DFT results

Crystal, Symmetry, Case, Method, Remark, Result
reaction SiCl4* → SiCl3* + Cl* on Ni-terminated δ-Ni2Si(100) (axes b < a < c) precovered with 5.7 Cl per nm², -, 1.05 nm² surface supercell, rev-vdW-DF2, this method missed its lab check on clean surfaces' barriers; any barrier to entering the layer is left out; DFT didn't follow the whole path, ETS relative to the gas-phase reactant 0.04 eV
RuCl2(CO)3 adsorbed on Al-terminated RuAl(100) with 14.9 × 10¹⁴ atoms/cm² of predeposited Al, -, 1.61 nm² surface supercell, r2SCAN+rVV10//rev-vdW-DF2, the same calculation in rev-vdW-DF2 missed its lab check on clean surfaces; the surface itself rearranges; it may split as it lands; the layer is metastable, adsorption energy E_ads (negative = bound) -4.61 eV
a-Ga-Zn-O (cation ratio Ga:Zn = 1:2), -, "Ga atom (neighbours O at 1.81, 1.85, 1.86 and 1.91 Å; nearest metal Zn at 2.77 Å; 4.57 Å from the defect) at an O vacancy holding one H (charge 0; as H on metal; the missing O was bonded to 2 Ga and 1 Zn; nearest metals Ga at 1.7 Å, Ga at 2.0 Å, Zn at 2.1 Å, Zn at 2.5 Å and Zn at 3.4 Å)", LAK on r2SCAN geometries, a learned potential made the glass; this form is never the stable one in HSE06, spin-up minus spin-down s-electron count in the atomic PAW sphere 0.002 electrons; p-projected spin density integrated over the atomic PAW sphere 0.002 electrons; d-projected spin population within the atomic PAW sphere 0.001 electrons
aqueous-phase scission of the titanium–oxygen bond in Ti(OH)3-OTi(OH)3 (a molecular model for TiO2) by H3PO4, -, "1 further explicit water, [etchant] = 1 M, path with the metal binding the incoming group first", r2SCAN-D4/SMD//B3LYP-D4, "this method missed its lab check; rough, as its top isn't a saddle; B3LYP-D4 and ωB97M-V disagree, so the saddle may be misplaced; the metal has fewer neighbors than in many solids, so may react far more easily than its film; the metal may hold too few waters; ωB97M-V's barriers on metals are below measured ones; forms with a further bridge, which can be much lower, were left out", Gibbs energy of activation at 25 °C taken as the largest increase from the reactants or any preceding minimum 47.0 kJ mol⁻¹; log10(k_Eyring/s⁻¹) per bond at 25 °C with 1 mol/L etchant 4.6
adsorbate-free AlN(10-10), -, "ordered monolayer of the alcohol C8H18O (R-OH → RO* + H*, R = octyl, H* on a surface anion), packing density 4.32 molecules/nm², 2 per supercell", BEEF-vdW on rev-vdW-DF2 geometries, not checked against measurements, SAM formation energy per molecule vs the unfunctionalized surface and gas-phase precursor (negative if exothermic) -3.38 eV
"H_i defect in amorphous In-Ga-Sn oxide, cation ratio In:Ga:Sn = 4:1:1", -, 155-atom model no. 5, HSE06 + transition-state theory with r2SCAN prefactors, "a learned potential made the glass; the activation energy is too high, to judge by measurements on In-Ga-Zn oxides", "activation energy for defect diffusion (charge +1, 100–400 °C) 1.42 eV; log10 of the frequency factor D0 for diffusion in cm²/s, charge +1, 100–400 °C -1.1"
clean rutile TiO2(110) surface, -, "Cl atom (in Cl3Si; bonded to Si, and to Ti of the surface; Cl-Si 2.11 Å, Cl-surface Ti 2.67 Å) of the adsorbed product of the step Si2Cl6 → SiCl3* + SiCl3* (SiCl3 = trichlorosilyl), adsorbate coverage of 0.87 per nm²", r2SCAN ΔSCF on r2SCAN+rVV10 geometries, not checked against measurements; the product may have lower forms, chemical shift ΔEb of the chlorine 2p3/2 binding energy relative to chlorine bonded to silicon in Si2Cl6 vapour -0.83 eV; initial-state contribution to the Cl 2p3/2 core-level shift relative to Cl bonded to Si in gas-phase Si2Cl6 0.50 eV; final-state effect on the Cl 2p3/2 core-electron binding energy shift from Cl bonded to Si in gaseous Si2Cl6 -1.33 eV
amorphous SiO2 with 4.1 OH per nm², -, "band of the Si-O stretch of O bonded to Hf and Si (mixed with the Hf-O stretch of O bonded to Hf and Si; motion of the slab's own bonds; one mode per cell) at the reacting site before the step O-H* + O-HfBr3* → (O)2HfBr2* + HBr (earlier: HfBr4 binds at O-H and loses Br as HBr), 1.5 nm² cell", DFT (PBEsol), "such values missed their lab check in r2SCAN+rVV10; one small patch, and a learned potential made the glass", harmonic frequency ω 1052 cm^-1
gas-phase dissociation SiCl3(hfac)⁺ → SiCl3 + hfac⁺ (rearranged), -, hfac: hexafluoroacetylacetonato, ωB97M-V//ωB97X-D3(BJ), not checked against measurements, dissociation energy at 0 K 4.17 eV
a regular Si-Si bond with added 2 H near the interface of SiO2 on Si0.75Ge0.25(001) strained to Si, -, 1.6 Å into the Si0.75Ge0.25 from interface 1, HISS, one site in one model; includes a wider rearrangement of the stack; its depth differs with its charge; not checked against measurements, "ΔE(passivation) with H2 molecules as the source or sink of atoms, for εF at midgap in Si0.75Ge0.25 (negative values exothermic) 0.08 eV"
interstitial O near the interface of HfO2/SiO2 on Si(001), -, "0.1 Å into the amorphous SiO2 from interface 2, the first interface of SiO2 with HfO2, bonded to 1 Hf + 1 O + 1 Si at charge 0, bonded to 1 Hf + 1 Si at charge -2, Fermi level at the VBM of Si, against O2 molecules", hybrid DFT (HSE06), one site in one model; not checked against measurements, E_f (q = 0) 1.06 eV
SiH3CH3* → SiH2CH3* + H* on Co/Si-terminated CoSi(100) with 1.3 iPr-amd per nm², -, "1.56 nm² cell, iPr-amd: N,N'-diisopropylacetamidinate", optB88-vdW//rev-vdW-DF2, not checked against measurements; it may split as it lands, energy of reaction with all species adsorbed separately -0.35 eV
"(Na, Al)-codoped w-ZnO with Na on 25% and Al on 25% of cation sites", -, "zero external stress, random alloy modelled by one Zn24Na12Al12O48 SQS", hybrid DFT (HSE06), the same calculation in r2SCAN+rVV10 missed its lab check, ε∞ perpendicular to c 3.10; optical dielectric constant along the c-axis 3.14
antipolar Pbca-HfO2 with 6.25% of the host cations replaced by neodymium and 1.56% of the oxygen sites left vacant to compensate, -, "-2% biaxial strain relative to the polar phase's (111) plane, lowest-energy orientation for this phase, one Hf30Nd2O63 SQS cell", r2SCAN+rVV10, -, "Q_Bader(Nd), mean 2.19 e; Q_Bader(Hf), mean 2.72 e; Q_Bader(O), mean -1.36 e"
Sb at the Σ11 (332)[1-10] symmetric tilt grain boundary in bcc Mo, -, "substituting for Mo 2.5 Å from the boundary plane, one solute atom per 0.93 nm²", DFT (r2SCAN), this method missed its lab check, E_seg vs. substitutional solute in bulk Mo (E_seg < 0: segregation favored) -0.67 eV
MgF2(110), -, "ligand transfer F* + SnCl4 → Cl* + SnFCl3, which hands Cl to a top Mg atom (originally bonded to 5 F), 1.58 nm² cell", RPBE//r2SCAN+rVV10, r2SCAN+rVV10 missed its lab check on barriers; a higher saddle may lie on the way; a lower path may exist; the product has a lower form; the saddle may be that of another motion, "overall activation energy with desorption included, taken as the largest climb from any state to a later one 1.58 eV"
intermediate of hydrolytic In-As bond cleavage by water in In(OH)2(H2O)-AsH2 (InAs cluster) in aqueous solution, -, "4 further explicit waters, in pure water, hydrolysis; at this point: with the bond whole and no new group other than water on the metal", ωB97M-V/SMD//B3LYP-D4, -, WBI of the In–As bond to the leaving group 0.47; intrinsic atomic orbital (IAO) charge on the In center 1.47 e; IAO atomic charge on the departing As atom 0.29 e
clean Ir(111) surface, -, "band of the antisymmetric Ti-N stretch of N bonded to two C, Ir and Ti (mixed with the skeletal bend at N bonded to two C, Ir and Ti; one mode per cell) at the reacting site after the step Ti(NMe2)4 → Ti(NMe2)3* + NMe2*, 1.0 nm² supercell", r2SCAN+rVV10, not checked against measurements; the product may have lower forms, per-cell infrared absorption intensity for light polarized normal to the surface 0.2 km/mol
Si substituting for Co at the coincidence interface of Si-terminated CoSi2(111) with Ru(0001), -, "0.86 nm² per antisite atom, 7:13 coincidence of surface unit cells, 5.2° in-plane rotation, strain in Ru of 2% and 2%", DFT (PBEsol), "the same calculation in r2SCAN missed its lab check; an idealized interface, with no sites tried inside the Ru; the conductor would break within itself first", "ΔW_sep per antisite (Rice–Wang, antisite on the Ru fracture surface, negative if embrittling) -0.22 eV"
GaAlSb2, "P-4m2, tetragonal", "O_Sb defect, atomically ordered alloy, growth limit most favourable to defect formation, oxygen and antimony chemical potentials of -5.57 and -0.41 eV, respectively, measured from the elements", r2SCAN+rVV10 with HSE06 band edges, an unsure finite-size correction; not checked against measurements, formation energy at the VBM for charge state -3 6.76 eV
clean Ag(111) surface, -, "N atom (in H3N2; bonded to H and N, and to 2 Ag of the surface) of the adsorbed product of the step N2H4 → NHNH2* + H* (N2H4 dissociates at a bond to H), adsorbate coverage of 0.87 per nm²", r2SCAN on r2SCAN+rVV10 geometries, the product may have lower forms, atoms-in-molecules (AIM) charge on N in the ground state -0.78 e; Bader charge of N with the core hole (hole charge included) -0.84 e; gain in QTAIM electron population of the adsorbate due to the core hole (exaggerates the charge transfer) 0.55
N2H4* → NH2NH* + H* on Ru(0001) precovered with 11.8 F/nm², -, 1.02 nm² surface supercell, RPBE//rev-vdW-DF2, "the barrier may be too high, as the path starts above the reactants' lowest state", "activation energy (Ea) relative to the adsorbed reactant state 2.36 eV; reverse activation barrier from the separately adsorbed products 1.19 eV; TS energy shift, covered minus clean surface, gas-referenced 0.43 eV"
"single Au adatom on suspended graphene with a tetravacancy made by removing one C atom and its three neighbours, each of its 6 edge atoms terminated by one H", -, -, RPBE on r2SCAN+rVV10 geometries, "not checked against measurements; the highest hop lies on one face, not in the crossing", through-plane migration barrier across the sheet from the deepest site 1.45 eV
RuTi, Pm-3m, Re on Ru's site, DFT (r2SCAN), -, partial charge on rhenium from Bader analysis -1.56 e; atomic magnetic moment of rhenium 0 Bohr magnetons; relaxation volume 1.3 Å³; closest Re-Ti contact 2.65 Å; closest Re-Ru contact 3.08 Å